V5WFe4 [P4/mmm] was studied in PBEsol, where its bulk modulus equals 237 GPa.
Within r2SCAN, intermetallic CoPd3 [P4/nmm, no. 129] is found to have an elastic constant C13 of 175.8 GPa, an elastic constant C33 of 231.2 GPa, an elastic constant C44 of 84.40 GPa, a largest spin moment on one atom of 2.152 μB, a Poisson's ratio (Hill average) of 0.360 and a longitudinal speed of sound in a polycrystal of 4.819 km/s. As measured, CoPd3 (phase not stated) has an ordered moment of 1.92 μB (for Co, neutron diffraction).
barium zinc antimonide (BaZnSb2) [P4/nmm, no. 129] was studied in MACE-MPA-0 (machine-learned potential), where its volume equals 31 Å³/atom.
Within AM05, SrCaMg2Ag4 [Pmm2] (-1.2% biaxial strain in the (010) plane) is found to have a density of states within about 0.2 eV of the Fermi level of 0.470 states/eV per atom.
intermetallic Sc6Co2Ru3 [Immm, no. 71] was studied in SOGGA, where its volume equals 17 Å³/atom.
intermetallic Ni6FeCo5 [Immm, no. 71] was studied in PBEsol, where its net moment equals 1.2 μB/atom.
strontium scandium oxide (Sr2Sc2O5) [P4/mmm, no. 123] (uniaxially strained by -2% along [100]) was studied in r2SCAN, where its energy relative to the unstrained cell equals 0.370 meV/atom and its uniaxial stress, positive in tension equals -0.430 GPa.
Within r2SCAN, NpAsSe [P4/nmm, no. 129] is found to have a density of states within about 0.2 eV of the Fermi level of 0.596 states/eV per atom, a spin polarisation near the Fermi level of 73.08 % and a largest spin moment on one atom of 3.581 μB.